Computed values

Formula, Space group, Case, Method, Remark, ⁸⁹Y Fermi contact coupling a_iso [MHz], Y-89 axial HFCC b (A∥ = a_iso + 2b) [MHz]
cubic yttrium oxide, -, "Hf incorporated on the Y sublattice complexed with Hf incorporated on the Y sublattice, charge -1, spin 1/2, on the Y site with 6 O at a mean 2.28 Å and the Y site with 6 O at a mean 2.28 Å, about C1 symmetry, nucleus: Y with 6 O at 2.27 to 2.39 Å, with the most spin", DFT-HSE06, "hardly checked against measurements for such a metal; the orbital term is left out, and may be large; the isotropic part lacks core polarization", -36.1, -3.80
monoclinic hafnium oxide, No. 14, "Lu incorporated on the Hf sublattice complexed with Y incorporated on the Hf sublattice, charge -1, spin 1/2, about C1 symmetry, nucleus: Y with 7 O at 2.17 to 2.34 Å, part of the defect, 2.34 Å from the atom with the most spin", PBEsol on HSE06 geometries, this charge is never the stable one; the isotropic part lacks core polarization, 3.11, 0.07